Calculated properties

La$_5$Y$_2$In (space group Fmm2, orthorhombic) / r²SCAN / interband ε2 (0.5 eV): 100 / interband ε2 (0.75 eV): 58 / interband ε2 (1 eV): 47 / interband ε2 (1.25 eV): 41 / interband ε2 (1.5 eV): 34 / interband ε2 (2 eV): 23